{"formula": "monoclinic Ga2AlInO6", "sg": "Cm, monoclinic", "xc": "PBE+D3", "remark": "doubtful: it includes the strain energy of another functional's geometry", "formation energy referenced to the Cm phases of GaAlO3 and GaInO3 [meV atom⁻¹]": -12.89}